{"compound": "Ni2ScYB2C2", "space_group": "P4mm", "method": "r2SCAN meta-GGA", "absorption of a small sphere in water (400 to 700 nm) [μm²/μm³]": 15, "absorption of a small sphere in water (700 to 1350 nm) [μm²/μm³]": 5.7}
{"compound": "Ir3Zn2Ga", "space_group": "Cmmm", "method": "r2SCAN meta-GGA", "absorption of a small sphere in water (400 to 700 nm) [μm²/μm³]": 19, "absorption of a small sphere in water (700 to 1350 nm) [μm²/μm³]": 8.7}
{"compound": "AlFe4Ti5", "space_group": "P4/mmm", "method": "r2SCAN meta-GGA", "absorption of a small sphere in water (400 to 700 nm) [μm²/μm³]": 11, "absorption of a small sphere in water (700 to 1350 nm) [μm²/μm³]": 4.8}
{"compound": "Ru2HfY", "space_group": "P4/mmm", "method": "r2SCAN meta-GGA", "absorption of a small sphere in water (400 to 700 nm) [μm²/μm³]": 14, "absorption of a small sphere in water (700 to 1350 nm) [μm²/μm³]": 7.2}
{"compound": "Pd4Ca3Si2", "space_group": "C2/m", "method": "r2SCAN meta-GGA", "absorption of a small sphere in water (400 to 700 nm) [μm²/μm³]": 27, "absorption of a small sphere in water (700 to 1350 nm) [μm²/μm³]": 5.7}
{"compound": "Al2CoY", "space_group": "Cmcm", "method": "r2SCAN meta-GGA", "absorption of a small sphere in water (400 to 700 nm) [μm²/μm³]": 16, "absorption of a small sphere in water (700 to 1350 nm) [μm²/μm³]": 6.1}
{"compound": "GaRhZr", "space_group": "P63/mmc", "method": "r2SCAN meta-GGA", "absorption of a small sphere in water (400 to 700 nm) [μm²/μm³]": 15, "absorption of a small sphere in water (700 to 1350 nm) [μm²/μm³]": 5.4}
{"compound": "AuCu3-type UGe3", "method": "r2SCAN meta-GGA", "absorption of a small sphere in water (400 to 700 nm) [μm²/μm³]": 11, "absorption of a small sphere in water (700 to 1350 nm) [μm²/μm³]": 4.0}
{"compound": "Ga4Zn", "space_group": "P-421c", "method": "r2SCAN meta-GGA", "absorption of a small sphere in water (400 to 700 nm) [μm²/μm³]": 3.8, "absorption of a small sphere in water (700 to 1350 nm) [μm²/μm³]": 1.1}
{"compound": "ordered Ag2Te0.5Se0.5", "space_group": "Amm2", "method": "r2SCAN meta-GGA", "absorption of a small sphere in water (400 to 700 nm) [μm²/μm³]": 9.7, "absorption of a small sphere in water (700 to 1350 nm) [μm²/μm³]": 4.1}
{"compound": "LaMg3Ge2", "space_group": "C2/m", "method": "r2SCAN meta-GGA", "absorption of a small sphere in water (400 to 700 nm) [μm²/μm³]": 12, "absorption of a small sphere in water (700 to 1350 nm) [μm²/μm³]": 5.3}
{"compound": "Ca2Mg2GeSi", "space_group": "P-6m2", "method": "r2SCAN meta-GGA", "absorption of a small sphere in water (400 to 700 nm) [μm²/μm³]": 13, "absorption of a small sphere in water (700 to 1350 nm) [μm²/μm³]": 0.94}